First-principles data

MgSr11Ba24O36 (Pm, monoclinic) | r2SCAN0 | calculated band gap: 4.57 eV
In4Sb3P (I-42m, tetragonal) | HSE06 | calculated band gap: 0.51 eV
ZnCdHg2S4 (I-42m, tetragonal), element: Cd | r²SCAN | average screening contribution to the Cd 3d5/2 shift: 1.02 eV
Pd3YbB (110) (Pm-3m, cubic) | r2SCAN+rVV10 | electron work function: 3.88 eV
scheelite strontium tungsten oxide (001) | r²SCAN | ionization potential (IP): 7.51 eV
AgZnInSe3 (C2221) | the study of doping limits (r2SCAN, against HSE06's band edges) | p-type doping limit relative to the valence band maximum: 0.37 eV | n-type doping limit (E_CBM − E_F): -0.04 eV
RuAsTe (P21/c) | r²SCAN | bulk modulus B_0: 131 GPa
tetratantalum hafnium pentacarbide (310) (I4/m, tetragonal) | r²SCAN | electron work function: 3.39 eV
Ti2ZrGe (121) (P4_2/n, tetragonal) | r²SCAN | electron work function: 4.00 eV
inverse Heusler Fe2CoSi (F-43m), (210) surface | GGA-PBEsol | γ_surf: 2.93 J/m^2
NaCl-type strontia | r²SCAN | density ρ: 5.01 g/cm³ | energy above the convex hull of competing phases: -830 meV atom⁻¹ | atomisation energy per atom: 5.29 eV/atom [experiment: density = 5.009 g/cm³ (rock salt, polycrystal), cohesive energy = 247 kcal/mol (298 K)]
YMoN2 (Pnma) | GGA-PBEsol | density ρ: 7.56 g/cm³ | energy above the convex hull of competing phases: -81 meV atom⁻¹ | electronic DOS g(E_F): 0.12 per eV per atom
NdNiB5O10 (P21/c) | a search for hops corrected in HSE06 (with a learned potential, which alone relaxed some or all structures) | copper interstitial migration energy along the most favorable pathway (HSE06): 1.039 eV
GaZnLa (P6_3mc, hexagonal) | r2SCAN+rVV10 | total magnetic moment per atom: 0.00 μ_B/atom
ZnPd7Se16O40 (P-1) | HSE06+D3 | volume: 14.3 Å³ per atom
ZnLa3Si3 (Cmcm, orthorhombic) | r²SCAN | total magnetic moment per atom: 0.14 μ_B/atom